Simulation summary

When Mn<sub>2</sub>Fe<sub>2</sub>Ni (#107) is calculated with MEAM (force field), the lowest q = 0 optical phonon frequency ν<sub>opt</sub> (minus sign if imaginary) is 93.74 1/cm.
When Na<sub>3</sub>In<sub>3</sub>SeS<sub>5</sub> (#157) (pressurized to 1.5 GPa) is calculated with DFT (r2SCAN) (remark: without LO-TO splitting), the ω<sub>max</sub>(Γ) is 290 1/cm.
When CaZn<sub>3</sub>SeTe<sub>3</sub> (#160) (pressurized to 4 GPa) is calculated with DFT (r2SCAN), the volumetric change is -7.362 %.
We ran hybrid DFT (HSE06) on InGa<sub>3</sub>AsSb<sub>3</sub> (#160) and found that its volume is 29 Å^3/atom.
We ran SCAN on Zr<sub>4</sub>ZnSn (#97) (remark: doubtful: it includes the strain energy of another functional's geometry) and found that its formation energy per atom is -0.4 eV per atom.
We ran DFT (PBEsol) on Ca<sub>2</sub>Rh<sub>3</sub> (#71) and found that its lowest q = 0 optical phonon frequency ν<sub>opt</sub> (minus sign if imaginary) is 79.23 1/cm.
We ran MACE-MPA-0 (machine-learned potential) on Ba<sub>2</sub>PdCu (#38) (remark: without LO-TO splitting) and found that its ω<sub>max</sub>(Γ) is 126 1/cm.
When SrHfPt<sub>2</sub> (#123) is calculated with HISS, the second-order elastic constant C<sub>13</sub> is 58.24 GPa, the second-order elastic constant C<sub>33</sub> is 164.3 GPa, the second-order elastic constant C<sub>44</sub> is 30.69 GPa, the VRH Poisson's ratio is 0.313, the polycrystalline longitudinal sound velocity is 3.491 km/s and the S-wave velocity of the polycrystalline material is 1.820 km/s.
When In4Ga3P3As4 (R3m) is calculated with hybrid DFT (HSE06), the volume is 25 Å^3/atom.
When Ba<sub>2</sub>RuAlO<sub>6</sub> (#225) is calculated with SevenNet-l3i5 (machine-learned potential) (remark: not the ground state), the polycrystalline longitudinal sound velocity is 6.213 km/s, the S-wave velocity of the polycrystalline material is 3.246 km/s and the θ<sub>D</sub> from elastic constants is 462.5 K.
We ran HSE03 on NbNi (#129) and found that its volume is 14 Å^3/atom.
When Sr<sub>2</sub>RuGaN (#123) is calculated with SevenNet-l3i5 (machine-learned potential), the formation energy per atom is -0.3 eV per atom.
When MnNi<sub>5</sub> (#65) is calculated with PBEsol+DMFT, the largest screened d-shell local moment in the paramagnetic phase is 3.486 Bohr magnetons and the largest equal-time local magnetic moment of any d shell is 3.657 Bohr magnetons.
When CoPt<sub>2</sub>Cu<sub>3</sub> (#63) is calculated with HSE12, the electronic density of states near the Fermi level (within about 0.4 eV) is 0.298 states/eV per atom, the spin polarization near the Fermi level is -2.86 % and the largest local magnetic moment (spin contribution) is 2.479 Bohr magnetons.
When La4Zn3Ga (R-3m) is calculated with PET-OMAD-S (machine-learned potential) (remark: without LO-TO splitting), the ω<sub>max</sub>(Γ) is 128 1/cm.
In the lab, unstrained SnS2 (hexagonal, P-3m1) shows a band gap of 2.3 eV. We ran r²SCANh on 2H-SnS<sub>2</sub> (#164) (biaxial ε<sub>∥</sub> = +0.8%, (10-10) plane) and found that its theoretical band gap is 2.5 eV.